## NaV2HSe2 in C2/m
HSE results
calculated energy band gap: 1.50 eV

## BaSbO2Cl in Cmcm, orthorhombic
HSE results
calculated energy band gap: 4.03 eV

## KNi4Se3 in P4/mmm
r²SCAN results
calculated energy band gap: 0.00 eV

## ordered K1.25Na0.75O in I-42m, tetragonal
HSE results
calculated energy band gap: 3.23 eV